{"formula": "monoclinic Hf5MnSb2", "sg": "#15", "xc": "PBEsol+DMFT", "largest lasting moment of a d shell in the paramagnet [μB]": 0.764, "largest instantaneous moment of a d shell [μB]": 2.126}
{"formula": "rhombohedral Ag2Cr3TaS8", "sg": "#166", "xc": "PBEsol+DMFT", "largest lasting moment of a d shell in the paramagnet [μB]": 3.135, "largest instantaneous moment of a d shell [μB]": 3.344}